DFT results

Q: What does PET-MAD-S 1.6 (machine-learned potential) give for Nb4Co3Ni3Cu2 (Pm) (-1.6% biaxial strain in the (001) plane)?
A: The atomic volume is 13 Å^3/atom.